{"compound": "CaNpCl₆", "space_group": "No. 12", "method": "r2SCAN+rVV10", "sizes of spin moments (with spin-orbit coupling, Np) [μB]": 2.71}
{"compound": "Sc₃GaO", "space_group": "No. 221", "method": "DFT-r2SCAN", "electrons per atom (filled shells, Sc 3d)": 1.9, "band centre from the Fermi level (filled shells, Sc 3d) [eV]": -2.28, "electrons per atom (filled shells, Ga 4s)": 1.2, "band centre from the Fermi level (filled shells, Ga 4s) [eV]": -6.99, "electrons per atom (filled shells, Ga 4p)": 2.8, "band centre from the Fermi level (filled shells, Ga 4p) [eV]": -2.44}
{"compound": "HfZrZn₃", "space_group": "No. 63", "method": "DFT-r2SCAN", "resistivity times mean free path along worst axis [×10⁻¹⁶ Ω m²]": 32.1}
{"compound": "Bi2W3O10(TeO3)2", "space_group": "C2/c", "method": "DFT-r2SCAN", "electrons per atom (filled shells, Te 5s)": 1.4, "band centre from the valence band top (filled shells, Te 5s) [eV]": -7.97, "electrons per atom (filled shells, Te 5p)": 1.8, "band centre from the valence band top (filled shells, Te 5p) [eV]": -4.15, "electrons per atom (filled shells, O 2p)": 4.9, "band centre from the valence band top (filled shells, O 2p) [eV]": -2.61}